DFT results

At the HSE06 hybrid DFT level, rhombohedral GaGeSe [#166] shows a calculated min. direct gap of 0.94 eV and a calculated E_g^SOC of 0.90 eV.

At the r2SCAN+rVV10 level, the (10-12) trigonal Rh12InSb10Se13 surface [#143] shows a surface energy per unit area of 1.38 J/m^2.

At the r2SCAN+U level, a neutral Zn vacancy (Vac_Zn) in triclinic VTaZn2La4O12 [#2] (zinc-rich environment) shows a formation energy E_f of 1.24 eV.

According to r2SCAN meta-GGA, the (0 1 1) orthorhombic Ga3RbO5 surface [#51] has a surface energy per unit area of 0.95 J/m^2.

At the HSE06+D3 level, monoclinic BiLuO4 [#14] shows a calculated min. direct gap of 2.47 eV, a calculated E_g^SOC of 2.46 eV, a ρ of 9.79 g/cm3 and an energy relative to competing phases of 7 meV per atom.

According to r2SCAN+rVV10, tetragonal Rh48CsTe8 [#111] has a total magnetic moment per atom of 0.00 μB/atom.

At the r2SCAN+rVV10 level, rhombohedral ordered In0.75Ga0.25Te [#160] shows a calculated band gap E_g of 0.71 eV.

At the HSE06 hybrid DFT level, orthorhombic AlHg2CuTe4 [#31] shows a valence band complexity factor N_v*K* from HSE06 of 0.9, a minimum effective mass of holes over all directions at the HSE06 level of 0.24 m_e, a m_h* in the heaviest direction (HSE06) of 0.87 m_e, a min[E_VB1(k) − E_VB2(k)] for the top two valence bands near the VBM (HSE06) of 0.04 eV, an assured HSE06 complexity factor for holes of 0.9 and an assured hole density-of-states effective mass (HSE06) of 0.37 m_e.

According to r2SCAN meta-GGA, monoclinic Al3Au2AgO6 [#12] has a formation enthalpy of -2.13 eV atom⁻¹.

At the r2SCAN+rVV10 level, cubic AlTaOs2 [#225] shows a ρ of 16.61 g/cm3, an energy relative to competing phases of -187 meV per atom, a cohesive energy E_c of 7.95 eV atom⁻¹ and a total DOS at the Fermi energy of 0.03 per eV per atom.

According to r2SCAN meta-GGA, cubic Be7Co4V3Si [#225] (remark: the magnetic order is undecided) has a total magnetic moment per atom of 0.03 μB/atom.

At the HSE06 hybrid DFT level, rhombohedral Mo8RuMg23O48 [#146] shows a calculated E_g^SOC of 1.95 eV, a ρ of 4.36 g/cm3 and an energy relative to competing phases of 71 meV per atom.